{"compound": "C7H7KO6S", "space_group": "P-1", "system": "(010) surface, ending in H over O", "method": "r²SCAN+rVV10", "E_surf [J/m2]": 0.2}
{"compound": "o-HfO2", "space_group": "Pca2_1", "system": "defect pair of a Mg atom occupying a Hf lattice site and a Si atom occupying a Hf lattice site", "method": "HSE06", "remark": "some electrons of Mg_Hf–Si_Hf(-4) may be the host's own; Mg_Hf–Si_Hf(-4) may not be converged", "charge-state transition level (3−/4−) referenced to the VBM [eV]": 5.50, "charge-state transition level (3−/4−) under the CBM [eV]": 0.59}
{"compound": "HfS2", "space_group": "R-3m", "system": "S vacancy defect, 6c (0, 0, 0.21)", "method": "HSE06", "remark": "further charges may be stable", "charge-state transition level (2+/1+) referenced to the VBM [eV]": 1.48, "charge-state transition level (2+/1+) under the CBM [eV]": 0.34}
{"compound": "Ga4NbO8", "space_group": "C2/m", "system": "(10-1)-oriented surface, outermost layer O, subsurface Ga, O and Ga", "method": "r²SCAN", "change in distance of the outermost O atoms from the slab midplane on relaxation [Å]": -0.15}
{"compound": "As2Nb", "space_group": "C2/m", "system": "(20-1)-oriented surface, outermost layer As, subsurface As and Nb", "method": "r²SCAN", "direction-averaged surface stress (tensile positive) [N/m]": 0.8}
{"compound": "C", "system": "Fe interstitial migration, diamond-cubic, q=+1, unpaired electrons: 1", "method": "HSE06", "migration energy barrier for 3D percolation [eV]": 1.13}
{"compound": "C10H22O4SeSn2", "space_group": "P-1", "method": "r²SCAN+rVV10", "layer thickness between outermost atomic planes [Å]": 5.07, "bulk layer spacing d [Å]": 5.11, "minimum interatomic separation between neighbouring layers [Å]": 2.25}
{"compound": "F3GaH3N", "space_group": "Aem2", "system": "(100)-oriented surface, outermost layer a half layer of F, subsurface H2F, from the bulk band edges", "method": "HSE06", "electron affinity [eV]": 2.9}
{"compound": "PdTe", "space_group": "R-3m", "method": "r²SCAN+rVV10", "calculated monolayer band gap [eV]": 0.00}
{"compound": "Na2AuSb", "space_group": "Cmcm", "system": "Sb vacancy", "method": "DD-RSH-CAM", "charge-state transition level (1+/0) referenced to the VBM [eV]": 0.80, "charge-state transition level (1+/0) under the CBM [eV]": 0.00}
{"compound": "CSi", "system": "diffusion of Si-site Ge via Si vacancies, 4H, q=0, unpaired electrons: 2", "method": "RPA+ on r²SCAN's orbitals", "remark": "r2SCAN's gap at that k-point is only 0.38 eV in one structure, and the RPA is unsure at small gaps; The program warned of lost_moment; this method missed its lab check", "migration barrier at least along [2 1 0] [eV]": 5.21}
{"compound": "HfO4Si", "space_group": "I4_1/amd", "system": "defect pair of a Ti atom occupying a Hf lattice site and a Si vacancy defect", "method": "HSE06", "remark": "Ti_Hf–v_Si can rearrange into a lower defect", "charge-state transition level (1−/3−) referenced to the VBM [eV]": 2.91, "charge-state transition level (1−/3−) under the CBM [eV]": 4.33}